First-principles data

When Sb4O4BrF3 in Pc (gap: G0W0, wavelength: 193, period: 100, width: 30, height: 150) is calculated with Meep, on r2SCAN+rVV10 with the gap of G₀W₀@r2SCAN, the WGP ER (λ = 193 nm) is 35.8 dB and the 193 nm transmittance as a wire-grid polarizer is 24 %.